monoclinic HfO2 (P21/c), S on O's site next to Sn on Hf's site, in its lowest form at each charge by hybrid DFT (HSE06) (remark: its two charges lie on unlike sites or axes; not checked against measurements) => CTL (+2/0) referenced to the valence band edge, cell volume changed hydrostatically by -1.5% 1.819 eV, CTL (+2/0) referenced to the valence band edge, cell volume changed hydrostatically by +1.5% 1.791 eV, (+2/0) charge transition level above the VBM at -2% biaxial strain in the (001) plane 1.880 eV, (+2/0) charge transition level above the VBM at +2% biaxial strain in the (001) plane 1.774 eV, thermodynamic transition level ε(+2/0) relative to the valence band maximum, uniaxial stress along [100] giving -1% strain 1.822 eV, thermodynamic transition level ε(+2/0) relative to the valence band maximum, uniaxial stress along [100] giving +1% strain 1.785 eV
w-aluminium nitride, (Ge_Al + Sc_Al) complex, lowest formation energy configuration for each q by hybrid DFT (HSE06) (remark: its two charges lie on unlike sites or axes; not checked against measurements) => CTL (+1/-1) referenced to the valence band edge, cell volume changed hydrostatically by -1.5% 4.681 eV, CTL (+1/-1) referenced to the valence band edge, cell volume changed hydrostatically by +1.5% 4.541 eV, (+1/-1) charge transition level above the VBM at -2% biaxial strain in the (001) plane 4.837 eV, (+1/-1) charge transition level above the VBM at +2% biaxial strain in the (001) plane 4.367 eV, Fermi level above EV at which the stable charge state changes between +1 and -1, for the lowest-energy defect orientation at -1% strain under uniaxial stress along [100] 4.655 eV, Fermi level above EV at which the stable charge state changes between +1 and -1, for the lowest-energy defect orientation at +1% strain under uniaxial stress along [100] 4.564 eV
4H-carborundum, (Be_Si + S_C) complex, lowest formation energy configuration for each q by hybrid DFT (HSE06) (remark: not checked against measurements) => CTL (+1/0) referenced to the valence band edge, cell volume changed hydrostatically by -1.5% 0.081 eV, CTL (+1/0) referenced to the valence band edge, cell volume changed hydrostatically by +1.5% 0.107 eV, (+1/0) charge transition level above the VBM at -2% biaxial strain in the (001) plane 0.055 eV, (+1/0) charge transition level above the VBM at +2% biaxial strain in the (001) plane 0.013 eV, Fermi level above EV at which the stable charge state changes between +1 and 0, for the lowest-energy defect orientation at -1% strain under uniaxial stress along [100] 0.051 eV, Fermi level above EV at which the stable charge state changes between +1 and 0, for the lowest-energy defect orientation at +1% strain under uniaxial stress along [100] 0.077 eV